hydroxylated (0001) surface of wurtzite-type ZnO, bearing 5.6 bridging OH groups per square nanometre, reaction OH* + N2H4 → NHNH2* + H2O (surface group's replacement), 1.08 nm² supercell / r²SCAN+rVV10 (remark: not checked against measurements; the polar slab has an unscreened field; the product isn't quite the equation's) / transition-state energy (relative to the separated reactants): -1.31 eV / reverse barrier (from the adsorbed products): 0.07 eV
amorphous Al3O3N, reaction Al-O + HBr → Al-Br + H-O of one molecule with one Al-O bond, at one 1.84 Å bond picked as typical, with the attacked Al bonded to 4 O and 1 N, and the leaving O to 3 Al at angles of 95° and 122° to the bond / r²SCAN on r²SCAN+rVV10 geometries (remark: barely checked against measurements; a learned potential made the glass; other bonds change too; probably about 0.2 eV too low, to judge by coupled cluster on molecules; the search is unsure in glasses with a metal; the attacked bond doesn't fully break) / transition-state energy (relative to the free gas and the empty glass): 4.73 eV / activation barrier (from the molecule's lowest state beside the bond): 0.45 eV